Computed values

When Sc3Ir2In3 in P-62m is calculated with r²SCAN, the E_surf for the lowest-energy termination of the most easily formed face is 0.68 J/m2 and the electron work function for the energetically most favorable surface orientation and termination is 4.24 eV.

We ran r²SCAN on Y2PSe in #141 and found that its formation energy from the elements is -2.03 eV atom⁻¹.

We ran r²SCAN on Ni_i in Zr5N6 in #12 and found that its effective volume of one added nickel atom is 1.2 Å^3 and its net spin moment change of the simulation cell after inserting one nickel atom is 1.09 μB.

When SnInAg5 in #15 is calculated with r²SCAN, the formation energy from the elements is 0.01 eV atom⁻¹.

We ran r2SCAN+rVV10 on Ta3Sc2Ge4 in #14 and found that its atomic volume is 17.3 Å³/atom.

We ran r2SCAN+U on FeO in #15 and found that its shear modulus is 63 GPa and its modulus of elasticity is 167 GPa. Measurements on FeO (cubic, Fm-3m) find a shear modulus of 46.8 GPa (single crystal, isotropic average, zero-pressure intercept of linear fit below 4.7 GPa, GHz ultrasonic interferometry).

When MnFeAl in P4/nmm is calculated with r²SCAN, the shear modulus is 58 GPa and the modulus of elasticity is 147 GPa.

When Pd2Sr3O5(001) in #71 is calculated with r²SCAN, the ionization potential (IP) is 2.85 eV.

When TiTaN in P4/nmm is calculated with r²SCAN, the volumetric mass density is 10.63 g/cc, the energy above the convex hull of competing phases is 59 meV/atom, the cohesive energy of the solid is 7.03 eV atom⁻¹ and the total density of states (TDOS) at E_F is 0.40 per eV per atom.

We ran r2SCAN+rVV10 on NiTh3 in #63 and found that its shear modulus is 36 GPa and its modulus of elasticity is 92 GPa.

We ran an optimally tuned hybrid (PBE-based, with a spin-orbit correction) on Ag2BaSiS4 in #23 and found that its calculated lowest direct band gap minus fundamental band gap from the optimally tuned hybrid is 0.30 eV.

We ran r2SCAN+rVV10 on In2Eu2Sr2N in #141 and found that its volumetric mass density is 6.16 g/cc, its energy above the convex hull of competing phases is 36 meV/atom, its cohesive energy of the solid is 3.40 eV atom⁻¹ and its total density of states (TDOS) at E_F is 1.04 per eV per atom.

When PtMgGd2O6 in #14 is calculated with r²SCAN, the formation energy from the elements is -2.72 eV atom⁻¹.

When Zn8Ag3Sc in #221 is calculated with r²SCAN, the atomic volume is 16.1 Å³/atom.

We ran r²SCAN on Ta2SiC(10-11) in #194 and found that its surface energy σ is 2.35 J/m2.

When In5Te6 in C2/m is calculated with r2SCAN+rVV10, the total magnetic moment per atom is 0.00 μ_B/atom.